Computed values

r2SCAN gives tetragonal Co5 Ni1 (space group P4/mmm) a density of states within about 0.2 eV of the Fermi level of 0.755 states/eV per atom, a spin polarisation near the Fermi level of -65.46 %, a shear modulus (Hill average) of 105.7 GPa, a Young's modulus (Hill average) of 271.4 GPa, an elastic constant C11 of 399.9 GPa and an elastic constant C12 of 62.80 GPa.

HSE06 predicts that orthorhombic N4 Nb1 Ru1 Zr2 (space group Pmm2) has a density of states within about 0.2 eV of the Fermi level of 0.422 states/eV per atom.

AM05 gives tetragonal Sn2 Ta1 V1 (space group I4mm) (at p = 1 GPa) a density of states within about 0.2 eV of the Fermi level of 0.829 states/eV per atom and a mean Fermi velocity of 3.210 10⁵ m/s.

r²SCAN+rVV10 gives SbAlNP (space group P2221) a density of states within about 0.2 eV of the Fermi level of 0.126 states/eV per atom.

BEEF-vdW gives tetragonal Ca1 Co2 Ga1 Si1 (space group I4mm) a density of states within about 0.2 eV of the Fermi level of 0.579 states/eV per atom.

HISS+SOC predicts that trigonal S1 Se2 Te1 Zr2 (space group P3m1) has a density of states within about 0.2 eV of the Fermi level of 0.129 states/eV per atom.

PBEsol predicts that monoclinic Al5 Ni2 Ru3 (space group P2/m) has a density of states within about 0.2 eV of the Fermi level of 0.242 states/eV per atom, a shear modulus (Hill average) of 118.8 GPa, a Young's modulus (Hill average) of 297.2 GPa, a Poisson's ratio (Hill average) of 0.251, a longitudinal speed of sound in a polycrystal of 6.997 km/s and a transverse speed of sound in a polycrystal of 4.036 km/s.

r2SCAN predicts that tetragonal Hf1 In1 Ti1 Zn1 (space group P4mm) has a density of states within about 0.2 eV of the Fermi level of 0.945 states/eV per atom and a mean Fermi velocity of 2.648 10⁵ m/s.

HSE06 gives tetragonal Cu8 Mn1 (space group I4/mmm) (remark: not the ground state) a density of states within about 0.2 eV of the Fermi level of 0.258 states/eV per atom, a spin polarisation near the Fermi level of -6.38 % and a largest spin moment on one atom of 4.390 μB.

OFR2 predicts that cubic Cu1 In1 Pd2 (space group Fm-3m) (constrained to the HfPd2In lattice) has a density of states within about 0.2 eV of the Fermi level of 0.446 states/eV per atom and a mean Fermi velocity of 7.636 10⁵ m/s.

PBEsol gives orthorhombic Hg1 Ti1 (space group Pmma) a density of states within about 0.2 eV of the Fermi level of 0.922 states/eV per atom, a mean Fermi velocity of 2.743 10⁵ m/s, a spin polarisation near the Fermi level of -16.46 % and a largest spin moment on one atom of 0.964 μB.

r²SCAN+D3(BJ) predicts that PtI2Br2 (space group P2/m) has a density of states within about 0.2 eV of the Fermi level of 0.475 states/eV per atom, a shear modulus (Hill average) of 12.92 GPa, a Young's modulus (Hill average) of 33.17 GPa and a Poisson's ratio (Hill average) of 0.284.

r2SCAN predicts that tetragonal K2 Ni1 O2 Se2 Sr2 (space group I4/mmm) has a density of states within about 0.2 eV of the Fermi level of 0.100 states/eV per atom, a spin polarisation near the Fermi level of -61.27 % and a largest spin moment on one atom of 1.650 μB.

PBEsol gives tetragonal Ag5 Pt1 (space group P4/mmm) a density of states within about 0.2 eV of the Fermi level of 0.341 states/eV per atom, a Drude plasma energy (mean over directions) of 7.463 eV, a Drude plasma energy (in the basal plane) of 7.780 eV, a Drude plasma energy (along c) of 6.784 eV, a resistivity times mean free path, ρλ (mean over directions) of 9.338 10⁻¹⁶ Ω m² and a resistivity times mean free path, ρλ (in the basal plane) of 8.345 10⁻¹⁶ Ω m².

r2SCAN gives C49-TiSi2 (uniaxial strain ε = +1.5% along [001]) a density of states within about 0.2 eV of the Fermi level of 0.251 states/eV per atom, an energy relative to the unstrained cell of 2.849 meV/atom and a uniaxial stress, positive in tension of 4.187 GPa.

rev-vdW-DF2 predicts that trigonal Cu2 La1 Mg1 Zn2 (space group P-3m1) (constrained to the MgLaAu2Zn2 lattice) has a density of states within about 0.2 eV of the Fermi level of 0.677 states/eV per atom.

r2SCAN gives hexagonal Hf2 N4 Ru1 Zr1 (space group P-6m2) a density of states within about 0.2 eV of the Fermi level of 0.523 states/eV per atom.

r2SCAN gives tetragonal Ag2 La4 O1 (space group I4/mmm) a density of states within about 0.2 eV of the Fermi level of 0.829 states/eV per atom.

HSE06 gives CsCl-type RuSi (space group Pm-3m) a density of states within about 0.2 eV of the Fermi level of 0.090 states/eV per atom.

HSE12s gives Au2AgAl (space group P4/mmm) a density of states within about 0.2 eV of the Fermi level of 0.211 states/eV per atom and a mean Fermi velocity of 13.27 10⁵ m/s.

TPSS gives tetragonal Cu1 Hf1 Pd2 (space group P4/mmm) a density of states within about 0.2 eV of the Fermi level of 0.892 states/eV per atom and a mean Fermi velocity of 2.638 10⁵ m/s.

HSE06 predicts that tetragonal Al1 N2 Zr1 (space group I4_1/amd) (constrained to the NbAlN2 lattice) has a density of states within about 0.2 eV of the Fermi level of 0.171 states/eV per atom.

HSE06 gives delafossite PdCoO2 (space group R-3m) a density of states within about 0.2 eV of the Fermi level of 0.076 states/eV per atom.

r2SCAN predicts that tetragonal In2 Ni1 Pd1 (space group P4/mmm) (applied [001]–[100] shear of +6.75%) has a density of states within about 0.2 eV of the Fermi level of 0.379 states/eV per atom, a mean Fermi velocity of 8.294 10⁵ m/s, an energy relative to the unstrained cell of 14.49 meV/atom and a shear stress of 4.322 GPa.

LDA gives hexagonal Se1 Zn1 (space group P6_3/mmc) a density of states within about 0.2 eV of the Fermi level of 0.166 states/eV per atom, a mean Fermi velocity of 3.798 10⁵ m/s and an energy relative to the wurtzite structure of 272.4 meV/atom.

HSE06 gives Sc4AsTe3 (space group Cmmm) a density of states within about 0.2 eV of the Fermi level of 0.376 states/eV per atom.

r2SCAN predicts that tetragonal Mo1 Pd1 Zr4 (space group P4/mmm) has a density of states within about 0.2 eV of the Fermi level of 1.167 states/eV per atom, a Drude plasma energy (mean over directions) of 4.373 eV, a Drude plasma energy (in the basal plane) of 4.644 eV, a Drude plasma energy (along c) of 3.774 eV, a resistivity times mean free path, ρλ (mean over directions) of 9.687 10⁻¹⁶ Ω m² and a resistivity times mean free path, ρλ (in the basal plane) of 8.456 10⁻¹⁶ Ω m².

PBEsol predicts that orthorhombic Li1 Mg1 Te2 (space group Amm2) has a density of states within about 0.2 eV of the Fermi level of 0.432 states/eV per atom, a mean Fermi velocity of 6.415 10⁵ m/s, a Drude plasma energy (mean over directions) of 4.326 eV and a resistivity times mean free path, ρλ (mean over directions) of 18.24 10⁻¹⁶ Ω m².

r2SCAN predicts that TiSi2-type TiGe2 (uniaxial strain ε = -1.5% along [001]) has a density of states within about 0.2 eV of the Fermi level of 0.319 states/eV per atom, an energy relative to the unstrained cell of 3.371 meV/atom and a uniaxial stress, positive in tension of -4.840 GPa.

HSE06 gives tetragonal Cu1 Ga4 Ni2 (space group I4/mmm) a density of states within about 0.2 eV of the Fermi level of 0.233 states/eV per atom.

WC predicts that tetragonal B1 Mg2 Pt4 Zn2 (space group I4/mmm) has a density of states within about 0.2 eV of the Fermi level of 0.304 states/eV per atom.

r2SCAN predicts that orthorhombic Bi1 Hg1 O1 Te1 (space group Cmme) (at p = 1.5 GPa) has a density of states within about 0.2 eV of the Fermi level of 0.608 states/eV per atom.